Crystal	Case	Theory	Remark	Result
clean (110) facet of RuO₂	ordered monolayer of the alcohol C8H18O (R-OH → RO* + H*, R = octyl, H* on a surface anion)	BEEF-vdW on rev-vdW-DF2 geometries	this kind of calculation missed its lab check; r2SCAN+rVV10's magnetism here may be an artefact; at one density or more, protons moved, so the layer isn't quite the equation's product; at one density or more, without spin, though the layer may be magnetic	grafting density σ with minimum energy per molecule (σ = 2.55, 3.4 or 5.1) 2.55 molecules/nm²
clean (100) facet of TiC	ordered monolayer of the carboxylic acid C5H10O2 (R-COOH → RCOO* + ½ H2, R = butyl)	rev-vdW-DF2	this kind of calculation missed its lab check	grafting density σ with minimum energy per molecule (σ = 3.57, 4.29 or 5.36) 3.57 molecules/nm²
unmodified rhenium (0001)	ordered monolayer of the thiol C10H5F17S (R-SH → RS* + ½ H2, R = 1H,1H,2H,2H-perfluorodecyl)	BEEF-vdW on rev-vdW-DF2 geometries	this kind of calculation missed its lab check	grafting density σ with minimum energy per molecule (σ = 2.54, 3.05 or 3.81) 3.05 molecules/nm²
clean (110) facet of NiAl	ordered monolayer of the amine C8H19N (R-NH2 → RNH2*, R = octyl)	BEEF-vdW on rev-vdW-DF2 geometries	this kind of calculation missed its lab check	grafting density that minimizes the energy per molecule (candidates 3.46 and 4.33) 4.33 molecules/nm²
unmodified ruthenium (10-10)	ordered monolayer of the amine C4H11N (R-NH2 → RNH2*, R = butyl)	r2SCAN+rVV10 on rev-vdW-DF2 geometries	this kind of calculation missed its lab check	grafting density that minimizes the energy per molecule (candidates 3.49 and 4.36) 3.49 molecules/nm²
bare GaN(10-10)	ordered monolayer of the carboxylic acid C12H24O3 (R-COOH → RCOO* + H*, R = 11-hydroxyundecyl, H* on a surface anion)	rev-vdW-DF2	this kind of calculation missed its lab check	grafting density σ with minimum energy per molecule (σ = 2.43, 3.04 or 4.06) 3.04 molecules/nm²
unmodified nickel (111)	ordered monolayer of the thiol C10H5F17S (R-SH → RS* + ½ H2, R = 1H,1H,2H,2H-perfluorodecyl)	rev-vdW-DF2	this kind of calculation missed its lab check	grafting density σ with minimum energy per molecule (σ = 2.4, 2.75 or 3.21) 3.21 molecules/nm²
bare α-Al2O3(0001)	ordered monolayer of the phosphonic acid C7H9O3P (R-PO(OH)2 → RPO3H* + H*, R = benzyl, H* on a surface anion)	rev-vdW-DF2	this kind of calculation missed its lab check; at one density or more, protons moved, so the layer isn't quite the equation's product; at one density or more, the molecules pull a cation off the surface, and may etch it; at one density or more, includes a rearrangement of the surface	grafting density σ with minimum energy per molecule (σ = 2.56, 3.41 or 5.11) 2.56 molecules/nm²
bare rutile TiO2(110)	ordered monolayer of the amine C4H11N (R-NH2 → RNH2*, R = butyl)	optB88-vdW on rev-vdW-DF2 geometries	this kind of calculation missed its lab check; sensitive to the slab's thickness; at one density or more, not every molecule is bonded to the surface	grafting density σ with minimum energy per molecule (σ = 2.61, 3.49 or 5.23) 2.61 molecules/nm²
hydroxylated rutile SnO2(110), with 4.7 terminal OH and 4.7 bridging OH per nm²	ordered monolayer of the silanetriol C12H28O3Si (O-H* + R-Si(OH)3 → O-Si(OH)2R* + H2O, R = dodecyl)	r2SCAN+rVV10 on rev-vdW-DF2 geometries	this kind of calculation missed its lab check; sensitive to the slab's thickness; the silanes aren't cross-linked; at one density or more, includes a rearrangement of the surface	grafting density that minimizes the energy per molecule (candidates 3.11 and 4.66) 3.11 molecules/nm²
bare monoclinic ZrO2(001)	ordered monolayer of the sulfonic acid C18H38O3S (R-SO3H → RSO3* + H*, R = octadecyl, H* on a surface anion)	rev-vdW-DF2	this kind of calculation missed its lab check; at one density or more, includes a rearrangement of the surface	grafting density that minimizes the energy per molecule (candidates 2.48 and 3.73) 3.73 molecules/nm²
bare RuAl(110)	ordered monolayer of the carboxylic acid C13H10O2 (R-COOH → RCOO* + ½ H2, R = biphenyl-4-yl)	BEEF-vdW on rev-vdW-DF2 geometries	this kind of calculation missed its lab check; r2SCAN+rVV10's magnetism here may be an artefact	grafting density that minimizes the energy per molecule (candidates 3.19 and 3.99) 3.99 molecules/nm²